First-principles data

| Crystal | Space group | System | Method | Remark | Result |
|---|---|---|---|---|---|
| diamond-cubic Ge | Fd-3m | Al on Ge's site next to N on Ge's site, at the measured lattice, charge 0, C3v symmetry, local vibrational mode: the highest of 4, shared by the defect's N and Al | DFT-PBEsol | - | harmonic vibrational frequency (64-site supercell, single k-point) 504 cm⁻¹ |
| a-InGaZnO4 (6.9 OH/nm²) | - | band of the O-H stretch of OH bonded to two Zn (one mode per cell) at the reacting site after the step O-H* + O-SiH2(NEt2)* → (O)2SiH2* + HNEt2 (earlier: SiH2(NEt2)2 binds at O-H and loses NEt2 as HNEt2), 1.2 nm² per periodic cell | rev-vdW-DF2 | such values missed their lab check in r2SCAN+rVV10; one small patch, and a learned potential made the glass; the product may have lower forms | harmonic frequency 3638 cm⁻¹ |